Calculated properties

Compound	Symmetry	Case	Functional	Remark	Surface energy [J/m2]
Hf2TaIr	P4/mmm	(110) surface, t_film = 6.9 Å	r²SCAN	-	2.17
Zr2Co2Al	Immm	(100) surface, 4.0 Å film	HSE	doubtful: it includes the strain energy of another functional's geometry	1.93
Ti6C5O	C2/m	(010) surface, t_film = 9.1 Å	HSE	doubtful: it includes the strain energy of another functional's geometry	4.45
BaBF5	Pmn2_1	(100) surface, t_film = 12.4 Å	PET-MAD-S 1.6 (machine-learned potential)	-	0.49
SrCu3Ge2	C2/m	(100) surface, t_film = 7.1 Å	HSE	doubtful: it includes the strain energy of another functional's geometry	1.01
Ag2PdSnF8	P-1	(110) surface, t_film = 7.5 Å	vdW-DF2	doubtful: it includes the strain energy of another functional's geometry	0.15
BaSn3	P6_3/mmc	(0001) surface, t_film = 8.1 Å	GGA-PBEsol	-	0.56
NiAgCu4Al2	R3m	(11-20) surface, t_film = 6.2 Å	EAM (force field)	-	1.29
CaNi2P4	Fddd	(010) surface, t_film = 6.9 Å	HISS	doubtful: it includes the strain energy of another functional's geometry	0.99
LaRhAl2	Cmcm	(001) surface, 10.9 Å film	MACE-MPA-0 (machine-learned potential)	-	1.17
Nb4InC2Bi	P-6m2	(11-20) surface, 8.1 Å film	LDA	doubtful: it includes the strain energy of another functional's geometry	2.28
K2CdSbH	P21/m	(010) surface, 9.6 Å film	AM05	doubtful: it includes the strain energy of another functional's geometry	0.34
Fe2Pd8Sb	C2/m	(100) surface, t_film = 13.3 Å	HSE	doubtful: it includes the strain energy of another functional's geometry	1.55
Ni2Cu	I4_1/amd	(001) surface, t_film = 15.7 Å	r²SCAN	-	2.13
Pd2AgCuIn	R3m	(11-20) surface, t_film = 8.7 Å	PET-OMAD-S (machine-learned potential)	doubtful: the cells may differ in a second way, such as a distortion that only some of them made, so their differences needn't come from the stated change	0.77
SrSeO3	Pnma	(100) surface, t_film = 6.2 Å	TM	doubtful: it includes the strain energy of another functional's geometry	0.38
D019 La3Al	-	(0001) surface, t_film = 10.7 Å	LDA	doubtful: it includes the strain energy of another functional's geometry	0.98
Fe5Pt5Pd2	C2/m	(100) surface, t_film = 12.1 Å	GGA-PBEsol	-	2.38
YO2	C2/m	(010) surface, t_film = 9.3 Å	HSE	-	1.40
CsZnAs	C2/m	(010) surface, t_film = 8.3 Å	LDA+U	doubtful: it includes the strain energy of another functional's geometry	0.49
Ta3Al2C	P4_132	(001) surface, t_film = 8.8 Å	r²SCAN	-	3.01
MnO2	Fd-3m	(001) surface, t_film = 4.0 Å	r²SCAN	not the ground state	1.20
Ti2In2N	R-3m	(11-20) surface, t_film = 7.8 Å	r²SCAN	-	1.35
AgPS	Pnma	(100) surface, t_film = 5.9 Å	r²SCAN	-	0.26